Relaxed structures from a DFT study of SiH3 adsorbed on Si-terminated IrSi(011) (axes b < a < c) precovered with 2.5 CH2CHCH2 per nm²

They can include metastable forms and reference structures, such as a clean host or a free molecule. Learned potentials proposed many of the starting structures, and made any amorphous part.

A slab (C12H23Ir48Si49), relaxed in rev-vdW-DF2 with the first 48 atoms held:
132
Lattice="13.176 0 0 -5.5698 11.9409 0 0 0 22.5" pbc="T T F"
Si 6.923 2.416 6
Si -0.296 2.818 6
Si 2.237 5.401 6
Si 8.194 5.803 6
Si -2.449 8.386 6
Si 3.507 8.788 6
Si 6.04 11.371 6
Si -1.179 11.774 6
Ir 0.398 0.6 6.788
Ir 4.62 2.107 6.788
Ir 8.888 3.585 6.788
Ir -0.066 5.092 6.788
Ir 4.201 6.571 6.788
Ir 8.423 8.078 6.788
Ir -0.485 9.556 6.788
Ir 3.737 11.063 6.788
Ir 6.696 0.194 7.05
Ir 10.963 1.672 7.05
Ir 2.009 3.179 7.05
Ir 6.277 4.657 7.05
Ir -2.677 6.164 7.05
Ir 1.59 7.643 7.05
Ir 5.812 9.15 7.05
Ir -3.096 10.628 7.05
Si 2.703 0.961 7.837
Si 8.66 1.364 7.837
Si 11.193 3.947 7.837
Si 3.973 4.349 7.837
Si 6.506 6.932 7.837
Si -0.713 7.334 7.837
Si 1.82 9.917 7.837
Si 7.777 10.319 7.837
Si 12.434 0.724 8.916
Si 5.215 1.126 8.916
Si 7.747 3.709 8.916
Si 0.528 4.111 8.916
Si 3.061 6.694 8.916
Si 9.018 7.096 8.916
Si -1.625 9.68 8.916
Si 4.331 10.082 8.916
Ir 10.131 0.415 9.704
Ir 1.222 1.894 9.704
Ir 5.444 3.401 9.704
Ir 9.712 4.879 9.704
Ir 0.758 6.386 9.704
Ir 5.025 7.864 9.704
Ir -3.929 9.371 9.704
Ir 0.339 10.849 9.704
Ir 7.521 1.506 9.913
Ir 11.791 2.96 9.931
Ir 2.821 4.473 9.915
Ir 7.103 5.935 9.926
Ir -1.866 7.465 9.887
Ir 2.43 8.937 9.931
Ir 6.624 10.45 9.924
Ir -2.257 11.909 9.88
Si 4.816 5.631 10.648
Si 3.5 2.26 10.694
Si -1.2 5.27 10.666
Si 7.293 8.243 10.698
Si 0.143 8.603 10.697
Si 2.588 11.245 10.7
Si -4.529 11.586 10.664
Si 9.489 2.65 10.754
Si 0.094 2.004 11.873
Si 6.066 2.389 11.864
Si 8.577 4.971 11.863
Si 1.375 5.432 11.884
Si 3.912 8.001 11.882
Si -3.325 8.363 11.896
Si -0.781 10.964 11.895
Si 5.152 11.387 11.87
Ir 2.069 3.189 12.54
Ir -2.591 6.138 12.499
Ir -3.126 10.687 12.47
Ir 6.788 0.184 12.557
Ir 10.956 1.736 12.571
Ir -0.555 4.218 12.616
Ir 6.261 4.678 12.638
Ir 3.667 5.733 12.639
Ir 1.597 7.713 12.575
Ir 5.894 9.177 12.582
Ir 7.439 11.695 12.631
Ir 4.122 1.222 12.671
Ir 7.921 7.184 12.654
Ir -1.058 8.715 12.669
Ir 3.228 10.192 12.66
Ir 8.332 2.751 12.921
Si 1.828 0.869 13.529
Si 4.316 3.478 13.549
Si -0.392 6.5 13.536
Si 5.619 6.899 13.537
Si 8.198 9.473 13.536
Si 9.035 0.481 13.608
Si 10.383 3.972 13.602
Si 0.893 9.918 13.567
H 7.955 2.441 14.565
Si 7.185 4.037 14.687
C 10.995 1.72 14.804
C 2.075 3.127 14.789
C 1.508 7.714 14.82
C 5.968 9.102 14.827
H 12.004 1.355 15.021
H 1.285 3.84 15.054
H 2.505 7.353 15.098
H 5.229 9.861 15.109
C 1.723 1.7 15.228
C 3.463 3.596 15.245
C 0.409 6.73 15.239
C 9.934 0.709 15.271
C 10.815 3.175 15.282
C 5.53 7.696 15.253
C 1.274 9.164 15.274
C 7.39 9.492 15.26
H 8.127 4.949 15.412
H 0.707 1.637 15.648
H 3.455 4.652 15.57
H 0.831 5.78 15.603
H 4.494 7.692 15.63
H 4.838 11.712 15.6
H -1.413 3.587 15.667
H 2.193 9.62 15.678
H 7.427 10.513 15.677
H 6.303 3.45 15.752
H 2.426 1.287 15.969
H -0.267 7.127 16.014
H 6.18 7.243 16.02
H 7.827 8.795 15.992
H 0.472 9.26 16.023
H 9.298 1.077 16.092
H 3.885 2.981 16.055
H 10.046 3.285 16.063

A slab (C12H23Ir48Si49), relaxed in rev-vdW-DF2 with the first 48 atoms held:
132
Lattice="13.176 0 0 -5.5698 11.9409 0 0 0 22.5" pbc="T T F"
Si 6.923 2.416 6
Si -0.296 2.818 6
Si 2.237 5.401 6
Si 8.194 5.803 6
Si -2.449 8.386 6
Si 3.507 8.788 6
Si 6.04 11.371 6
Si -1.179 11.774 6
Ir 0.398 0.6 6.788
Ir 4.62 2.107 6.788
Ir 8.888 3.585 6.788
Ir -0.066 5.092 6.788
Ir 4.201 6.571 6.788
Ir 8.423 8.078 6.788
Ir -0.485 9.556 6.788
Ir 3.737 11.063 6.788
Ir 6.696 0.194 7.05
Ir 10.963 1.672 7.05
Ir 2.009 3.179 7.05
Ir 6.277 4.657 7.05
Ir -2.677 6.164 7.05
Ir 1.59 7.643 7.05
Ir 5.812 9.15 7.05
Ir -3.096 10.628 7.05
Si 2.703 0.961 7.837
Si 8.66 1.364 7.837
Si 11.193 3.947 7.837
Si 3.973 4.349 7.837
Si 6.506 6.932 7.837
Si -0.713 7.334 7.837
Si 1.82 9.917 7.837
Si 7.777 10.319 7.837
Si 12.434 0.724 8.916
Si 5.215 1.126 8.916
Si 7.747 3.709 8.916
Si 0.528 4.111 8.916
Si 3.061 6.694 8.916
Si 9.018 7.096 8.916
Si -1.625 9.68 8.916
Si 4.331 10.082 8.916
Ir 10.131 0.415 9.704
Ir 1.222 1.894 9.704
Ir 5.444 3.401 9.704
Ir 9.712 4.879 9.704
Ir 0.758 6.386 9.704
Ir 5.025 7.864 9.704
Ir -3.929 9.371 9.704
Ir 0.339 10.849 9.704
Ir 7.524 1.503 9.911
Ir 11.791 2.964 9.934
Ir 2.82 4.466 9.912
Ir 7.102 5.929 9.925
Ir -1.847 7.493 9.944
Ir 2.443 8.939 9.878
Ir 6.625 10.451 9.925
Ir -2.259 11.905 9.877
Si 4.815 5.629 10.645
Si 3.501 2.254 10.693
Si -1.19 5.26 10.677
Si 7.284 8.241 10.695
Si 0.172 8.611 10.677
Si 2.606 11.224 10.707
Si -4.531 11.59 10.667
Si 9.488 2.645 10.758
Si 0.091 2.005 11.878
Si 6.061 2.379 11.864
Si 8.557 4.956 11.859
Si 1.382 5.405 11.883
Si 3.905 7.99 11.888
Si -3.373 8.339 11.878
Si -0.797 10.922 11.915
Si 5.14 11.386 11.877
Ir 1.558 7.727 12.437
Ir 6.784 0.164 12.518
Ir 2.072 3.177 12.543
Ir -2.609 6.104 12.472
Ir -3.152 10.674 12.467
Ir 10.951 1.743 12.575
Ir 6.251 4.671 12.642
Ir 3.651 5.725 12.629
Ir 5.886 9.173 12.579
Ir 7.423 11.693 12.631
Ir 4.122 1.2 12.663
Ir -0.546 4.227 12.653
Ir 7.901 7.167 12.651
Ir -1.14 8.63 12.671
Ir 3.233 10.178 12.7
Ir 8.317 2.738 12.924
Si 1.825 0.859 13.53
Si 4.313 3.462 13.548
Si -0.323 6.491 13.541
Si 5.598 6.892 13.539
Si 8.177 9.467 13.538
Si 0.96 9.839 13.523
Si 9.031 0.479 13.61
Si 10.37 3.966 13.608
H 7.926 2.434 14.569
Si 7.182 4.038 14.688
C 10.98 1.725 14.813
C 2.079 3.127 14.793
C 5.947 9.099 14.823
C -0.862 8.658 14.912
H 11.991 1.361 15.029
H 1.304 3.859 15.055
H -1.897 8.948 15.141
H 5.23 9.882 15.096
C 1.704 1.703 15.226
C 3.474 3.571 15.25
C 5.458 7.708 15.242
C 9.921 0.712 15.277
C 10.795 3.176 15.294
C -0.533 7.222 15.302
C 7.376 9.45 15.266
C 0.17 9.709 15.252
H 8.136 4.948 15.402
H 4.397 7.728 15.54
H -0.292 10.683 15.477
H 0.678 1.654 15.625
H 3.48 4.622 15.588
H 4.826 11.715 15.604
H -1.436 3.591 15.683
H 7.43 10.453 15.722
H 6.303 3.468 15.765
H -1.386 6.73 15.796
H 0.366 7.138 15.931
H 2.386 1.286 15.984
H 3.894 2.939 16.047
H 7.802 8.717 15.969
H 9.283 1.076 16.097
H 10.02 3.285 16.07
H 6.049 7.255 16.055
H 0.859 9.427 16.063

A slab (C12H23Ir48Si49), relaxed in rev-vdW-DF2 with the first 48 atoms held:
132
Lattice="13.176 0 0 -5.5698 11.9409 0 0 0 22.5" pbc="T T F"
Si 6.923 2.416 6
Si -0.296 2.818 6
Si 2.237 5.401 6
Si 8.194 5.803 6
Si -2.449 8.386 6
Si 3.507 8.788 6
Si 6.04 11.371 6
Si -1.179 11.774 6
Ir 0.398 0.6 6.788
Ir 4.62 2.107 6.788
Ir 8.888 3.585 6.788
Ir -0.066 5.092 6.788
Ir 4.201 6.571 6.788
Ir 8.423 8.078 6.788
Ir -0.485 9.556 6.788
Ir 3.737 11.063 6.788
Ir 6.696 0.194 7.05
Ir 10.963 1.672 7.05
Ir 2.009 3.179 7.05
Ir 6.277 4.657 7.05
Ir -2.677 6.164 7.05
Ir 1.59 7.643 7.05
Ir 5.812 9.15 7.05
Ir -3.096 10.628 7.05
Si 2.703 0.961 7.837
Si 8.66 1.364 7.837
Si 11.193 3.947 7.837
Si 3.973 4.349 7.837
Si 6.506 6.932 7.837
Si -0.713 7.334 7.837
Si 1.82 9.917 7.837
Si 7.777 10.319 7.837
Si 12.434 0.724 8.916
Si 5.215 1.126 8.916
Si 7.747 3.709 8.916
Si 0.528 4.111 8.916
Si 3.061 6.694 8.916
Si 9.018 7.096 8.916
Si -1.625 9.68 8.916
Si 4.331 10.082 8.916
Ir 10.131 0.415 9.704
Ir 1.222 1.894 9.704
Ir 5.444 3.401 9.704
Ir 9.712 4.879 9.704
Ir 0.758 6.386 9.704
Ir 5.025 7.864 9.704
Ir -3.929 9.371 9.704
Ir 0.339 10.849 9.704
Ir 7.51 1.49 9.916
Ir -1.371 2.951 9.878
Ir 2.832 4.485 9.934
Ir 7.113 5.941 9.891
Ir -1.862 7.455 9.914
Ir 2.423 8.922 9.934
Ir 6.625 10.446 9.927
Ir -2.254 11.911 9.877
Si 3.49 2.267 10.697
Si 9.534 2.63 10.667
Si -1.184 5.241 10.692
Si 4.832 5.622 10.709
Si 7.291 8.241 10.698
Si 0.142 8.605 10.664
Si 2.613 11.224 10.7
Si -4.527 11.588 10.665
Si 0.11 2.01 11.902
Si 6.032 2.412 11.873
Si 8.58 4.984 11.892
Si 1.375 5.404 11.873
Si 3.923 7.991 11.897
Si -3.305 8.383 11.873
Si -0.78 10.968 11.884
Si 5.168 11.353 11.891
Ir 10.938 1.734 12.476
Ir 6.249 4.722 12.498
Ir -2.615 6.161 12.535
Ir -3.116 10.693 12.474
Ir 6.772 0.217 12.563
Ir 8.312 2.733 12.627
Ir 2.095 3.196 12.58
Ir 7.942 7.205 12.65
Ir -1.028 8.708 12.643
Ir 5.906 9.148 12.615
Ir 7.444 11.695 12.63
Ir 4.109 1.218 12.658
Ir -0.569 4.211 12.67
Ir 3.661 5.748 12.727
Ir 1.602 7.672 12.693
Ir 3.231 10.188 12.672
Si 9.076 0.534 13.545
Si 10.312 3.854 13.535
Si 8.219 9.492 13.547
Si 0.902 9.908 13.543
Si 1.824 0.879 13.55
Si 4.392 3.496 13.555
Si -0.366 6.467 13.557
Si 5.678 6.847 13.57
C 6.825 0.203 14.807
C 2.172 3.112 14.832
C -2.625 6.12 14.781
C 6.043 9.035 14.876
H 9.813 6.895 15.029
Si 2.262 7.444 14.959
H 6.131 1.014 15.061
H 1.529 3.955 15.117
C 1.59 1.754 15.224
C 10.093 4.723 15.208
H 5.191 9.657 15.183
C 0.734 10.768 15.23
C 8.258 0.526 15.264
C 3.626 3.336 15.286
H 2.83 6.099 15.342
C -1.219 6.511 15.257
C 5.87 7.571 15.303
C 7.4 9.625 15.264
H 0.503 1.818 15.402
H 3.285 8.46 15.362
H 9.021 4.708 15.463
H 7.328 10.698 15.511
H -0.341 10.804 15.476
H 8.324 1.521 15.733
H -1.196 7.539 15.657
H 6.785 7.167 15.768
H 4.024 2.48 15.854
H 3.739 4.249 15.891
H 1.147 7.658 15.945
H -0.811 5.83 16.02
H 5.031 7.412 15.993
H 3.096 11.716 15.96
H 2.071 1.295 16.103
H 10.666 4.306 16.051
H 7.883 9.096 16.102
H 1.278 10.322 16.077

A slab (C12H20Ir48Si48), relaxed in rev-vdW-DF2 with the first 48 atoms held:
128
Lattice="13.176 0 0 -5.5698 11.9409 0 0 0 22.5" pbc="T T F"
Si 6.923 2.416 6
Si -0.296 2.818 6
Si 2.237 5.401 6
Si 8.194 5.803 6
Si -2.449 8.386 6
Si 3.507 8.788 6
Si 6.04 11.371 6
Si -1.179 11.774 6
Ir 0.398 0.6 6.788
Ir 4.62 2.107 6.788
Ir 8.888 3.585 6.788
Ir -0.066 5.092 6.788
Ir 4.201 6.571 6.788
Ir 8.423 8.078 6.788
Ir -0.485 9.556 6.788
Ir 3.737 11.063 6.788
Ir 6.696 0.194 7.05
Ir 10.963 1.672 7.05
Ir 2.009 3.179 7.05
Ir 6.277 4.657 7.05
Ir -2.677 6.164 7.05
Ir 1.59 7.643 7.05
Ir 5.812 9.15 7.05
Ir -3.096 10.628 7.05
Si 2.703 0.961 7.837
Si 8.66 1.364 7.837
Si 11.193 3.947 7.837
Si 3.973 4.349 7.837
Si 6.506 6.932 7.837
Si -0.713 7.334 7.837
Si 1.82 9.917 7.837
Si 7.777 10.319 7.837
Si 12.434 0.724 8.916
Si 5.215 1.126 8.916
Si 7.747 3.709 8.916
Si 0.528 4.111 8.916
Si 3.061 6.694 8.916
Si 9.018 7.096 8.916
Si -1.625 9.68 8.916
Si 4.331 10.082 8.916
Ir 10.131 0.415 9.704
Ir 1.222 1.894 9.704
Ir 5.444 3.401 9.704
Ir 9.712 4.879 9.704
Ir 0.758 6.386 9.704
Ir 5.025 7.864 9.704
Ir -3.929 9.371 9.704
Ir 0.339 10.849 9.704
Ir 7.505 1.495 9.884
Ir -1.376 2.96 9.925
Ir 2.823 4.482 9.925
Ir 7.113 5.941 9.884
Ir -1.868 7.465 9.884
Ir 2.427 8.93 9.925
Ir 6.626 10.452 9.925
Ir -2.26 11.911 9.884
Si 3.49 2.268 10.701
Si 9.512 2.629 10.701
Si -1.198 5.267 10.673
Si 4.838 5.619 10.673
Si 7.293 8.239 10.701
Si 0.139 8.6 10.701
Si 2.605 11.238 10.672
Si -4.535 11.589 10.673
Si 0.104 2.024 11.889
Si 6.035 2.403 11.897
Si 8.557 4.993 11.897
Si 1.348 5.429 11.889
Si 3.908 7.994 11.889
Si -3.338 8.373 11.897
Si -0.816 10.963 11.897
Si 5.151 11.399 11.89
Ir 6.775 0.179 12.486
Ir 6.229 4.723 12.487
Ir -2.598 6.15 12.486
Ir -3.144 10.694 12.488
Ir 10.957 1.746 12.578
Ir 2.078 3.205 12.576
Ir -0.581 4.227 12.643
Ir 3.634 5.739 12.643
Ir 1.584 7.717 12.578
Ir 5.881 9.176 12.577
Ir 3.222 10.197 12.643
Ir 7.437 11.709 12.643
Ir 4.107 1.225 12.672
Ir 8.304 2.748 12.671
Ir 7.911 7.196 12.671
Ir -1.068 8.719 12.671
Si 4.378 3.51 13.549
Si 10.261 3.959 13.55
Si 8.181 9.48 13.55
Si 0.887 9.93 13.55
Si 8.966 0.532 13.551
Si 1.819 0.889 13.551
Si -0.406 6.503 13.551
Si 5.623 6.859 13.551
C 10.871 1.766 14.82
C 2.131 3.139 14.818
C 1.499 7.738 14.82
C 5.935 9.108 14.819
H 11.869 1.405 15.097
H 1.383 3.892 15.095
H 2.497 7.377 15.097
H 5.186 9.86 15.095
C 9.772 0.788 15.25
C 1.706 1.73 15.248
C 0.4 6.759 15.25
C 5.513 7.698 15.249
C 10.646 3.221 15.263
C 3.545 3.547 15.262
C 1.273 9.192 15.263
C 7.349 9.518 15.263
H 0.668 1.715 15.618
H 0.822 5.813 15.624
H 4.476 7.681 15.622
H 4.624 11.783 15.625
H -1.607 3.676 15.66
H 3.568 4.574 15.663
H 2.196 9.648 15.661
H 7.371 10.547 15.66
H 9.096 1.195 16.019
H 2.356 1.291 16.022
H 3.979 2.866 16.011
H 9.847 3.328 16.013
H -0.276 7.165 16.02
H 6.166 7.258 16.02
H 7.783 8.839 16.014
H 0.474 9.299 16.013
